{"formula": "reduced-density amorphous InGaZnO4 (ρ = 4.75 g cm⁻³)", "case": "O atom (neighbours Ga at 1.86 Å (which has 4 O), Ga at 1.86 Å (3 O), In at 2.11 Å (5 O); 2.97 Å from the defect) at interstitial H (charge -1; as H on metal; nearest metals Ga at 1.5 Å and In at 3.3 Å)", "xc": "LAK on r2SCAN geometries", "remark": "such values missed their lab check; a learned potential made the glass; usually not the lowest form at this charge", "quadrupole coupling C_Q of ¹⁷O [MHz]": 4.45, "field-gradient asymmetry η": 0.23}